First-principles data

Formula & Space group & Theory & Remark & Result \\
\hline
UO2Br & Cmcm & r2SCAN+rVV10 & - & maximum phonon wavenumber 780 1/cm; frequency of the uppermost LO branch as q → 0 776 1/cm \\
MgP$_6$N$_{12}$H$_4$ & Cmce & DFT-r2SCAN & - & maximum phonon wavenumber 3413 1/cm; frequency of the uppermost LO branch as q → 0 3395 1/cm; average phonon frequency ⟨ω⟩ 804 1/cm; Debye characteristic temperature from the first moment of the phonon spectrum 1543 K; largest gap in the phonon spectrum 1981 1/cm; ZPVE 149.6 meV/atom \\
MgK$_2$B$_4$N$_4$H$_{20}$ & I4$_1$/a & DFT-r2SCAN & has imaginary modes & high-frequency dielectric constant ε$_∞$ 2.37; optical refractive index 1.54; double refraction 0.004; sub-bandgap reflectance 0.045; electronic part of the polarisability (α$_{el}$) 22.8 Å³ per formula unit; highest polar longitudinal optical phonon frequency 3499 1/cm \\
B1 ThSe & - & r2SCAN+rVV10 & - & D(E$_F$) with spin-orbit interaction 0.70 per eV per atom \\